Simulation summary

At the HSE06+SOC level, holes in BaAl4Sb2O12 (I4/m) shows a peak thermoelectric power factor per relaxation time at 300 K of 5.4 ×10¹⁰ W/(m K² s), a peak thermoelectric power factor per relaxation time at 600 K of 9.3 ×10¹⁰ W/(m K² s) and a peak thermoelectric power factor per relaxation time at 900 K of 11 ×10¹⁰ W/(m K² s).

According to HSE06+SOC, p-type transport in calcium indium phosphide Ca3InP3 (Pnma) has a peak thermoelectric power factor per relaxation time at 300 K of 6.0 ×10¹⁰ W/(m K² s), a peak thermoelectric power factor per relaxation time at 600 K of 14 ×10¹⁰ W/(m K² s) and a peak thermoelectric power factor per relaxation time at 900 K of 21 ×10¹⁰ W/(m K² s).

According to HSE06, Tl2PbZrS4 (C2/c) has an ε_inf of 8.91, a refractive index of 2.98, a birefringence of 0.084, a sub-gap reflectivity R of 0.248 and an electronic contribution to the polarizability of 35.2 Å³ per formula unit.

According to r2SCAN, RbSbO2 (C2/c) has a maximum phonon frequency of 656 cm⁻¹, a highest zone-center longitudinal optical phonon frequency of 655 cm⁻¹, an arithmetic mean of the phonon frequencies of 251 cm⁻¹, a Debye temperature ΘD based on the mean phonon frequency ⟨ω⟩ of 482 K, a width of the largest phonon bandgap of 52 cm⁻¹ and a zero-point energy (ZPE) of 46.7 meV atom⁻¹.

According to r²SCAN+rVV10, the barium magnesium sulfide BaMgS2 (Pmmn) has a √⟨u²⟩ per Cartesian component for Ba at 0 K of 0.041 Å, a √⟨u²⟩ per Cartesian component for Mg at 0 K of 0.057 Å and a √⟨u²⟩ per Cartesian component for S at 0 K of 0.055 Å.

At the r²SCAN+SOC level, p-type transport in trigonal strontium digermanide (remark: The undoped crystal's own electrons and holes change the coefficient by 10 μV/K or more up to 10²⁰ per cm³ at 300 K, up to 10²⁰ at 600 K and up to 10²⁰ at 900 K, and the second set's often at heavier doping and lower temperature too. Those values, of which some even have their sign reversed, hang on the overlap, and on giving electrons and holes the same relaxation time. r2SCAN can close a real gap. HSE06 gives these bands no gap) shows a S at carrier concentration 1e+18 cm⁻³ and T = 600 K of -31 μV/K, a S at carrier concentration 1e+19 cm⁻³ and T = 600 K of -30 μV/K, a S at carrier concentration 1e+20 cm⁻³ and T = 600 K of -20 μV/K and a S at carrier concentration 1e+21 cm⁻³ and T = 600 K of 21 μV/K.

At the r2SCAN level, the copper chromium tin sulfide CuCrSnS4 (Imma) (at a temperature of 600 K) shows a cutoff frequency for 50% of the phonon heat transport of 42 cm⁻¹ and a cutoff frequency for 90% of the phonon heat transport of 98 cm⁻¹.

According to HSE06+SOC, CB electrons in barium tantalum nitride Ba2TaN3 (C2/c) has a peak thermoelectric power factor per relaxation time at 300 K of 5.8 ×10¹⁰ W/(m K² s), a peak thermoelectric power factor per relaxation time at 600 K of 13 ×10¹⁰ W/(m K² s) and a peak thermoelectric power factor per relaxation time at 900 K of 24 ×10¹⁰ W/(m K² s).